[HSE06] ScCu₃In₂O₆(010) (space group C2/m), 9.8 Å thin film: calculated band gap = 1.78 eV